CaLa2Se4 (Fd-3m) | PBEsol | isotropic shear modulus μ (Hill approximation): 9.58 GPa | Young's modulus (Voigt–Reuss–Hill average): 26.86 GPa | elastic modulus C11: 52.37 GPa | elastic modulus C12: 42.14 GPa | elastic modulus C44: 14.57 GPa